Computed values

r²SCAN predicts that the (111) Ni$_{7}$Ir surface [Fm$\bar{3}$m, cubic] (terminated by 4 Ni, with Ni$_{3}$Ir beneath) has a work function of 4.87 eV.

HSE gives a vacancy of Si next to interstitial Li in α-quartz SiO2 [P3221] (remark: the host may rearrange around v_Si–Li_i(+1)) a binding energy (positive if they attract) (v_Si(0) + Li_i(+1) → v_Si–Li_i(+1)) of -0.09 eV.